First-principles data

At the rev-vdW-DF2 level, cyclo-[CH2CH2CH2CH2CH2] on Al-terminated Ni2Al3(10-11) shows a longest C-C bond length within the adsorbate of 1.55 Å.